DFT results

When C15b Laves phase MgCu<sub>4</sub>Sn (-2% [110] uniaxial strain) is calculated with r²SCAN, the mass density is 7.793 g/cm³, the average nearest-neighbor distance ⟨d<sub>NN</sub>⟩ is 2.578 Å, the minimum first-shell coordination distance d<sub>min</sub> of Sn is 2.859 Å, the longest Sn bond length in the first coordination shell is 3.033 Å and the mean transverse strain ε<sub>trans</sub> is 0.535 %. When Ge4 Si3 Sn3 in #8 is calculated with r2SCAN+rVV10, the theoretical minimum direct band gap is 0.472 eV. We ran r²SCAN on Al4 C4 Zr1 in #164 (at 12 GPa) and found that its density of states within about 0.4 eV of the Fermi energy is 0.106 states/eV per atom. We ran r2SCAN0 on rock-salt potassium bromide and found that its theoretical bandgap is 6.77 eV. As measured, KBr (Fm-3m) has a band gap of 7.4 eV (rock salt, mostly low-temperature values). We ran PET-OMat-S (machine-learned potential) on a two-dimensional structure of PbSe (lead selenide) (at the lattice parameters of SnSe) and found that its lowest optical phonon frequency at Γ (imaginary shown as negative) is 36.59 1/cm. We ran AM05 on a two-dimensional structure of Pb1 Te2 Zn1 (ε<sub>biax</sub> = -0.5% in plane) (remark: doubtful) and found that its VBM depth below vacuum is 5.36 eV. When Cd1 S2 Zn1 in #160 (-0.5% (10-10) biaxial strain) is calculated with GGA-PBEsol (remark: without LO-TO splitting), the highest Γ-point phonon frequency is 327 1/cm. When Ag1 Br1 Cl1 In1 in #38 is calculated with HSE, the theoretical bandgap is 1.96 eV.